At the r²SCAN level, Pb$_2$ZrTiO$_6$ in I4mm shows an energy relative to the P4/mmm structure of -41.75 meV/atom. At the PBE level, Ba$_2$ZrTiO$_6$ in P4mm shows an energy relative to the P4/mmm structure of -15.22 meV/atom. According to MACE-MPA-0 (machine-learned potential), Sr2ZrTiO6 in I4/m has an energy relative to the P4/mmm structure of -28.21 meV/atom. According to MEAM (force field), NiCu in Pm-3m has an energy relative to the P4/mmm structure of 134.6 meV/atom.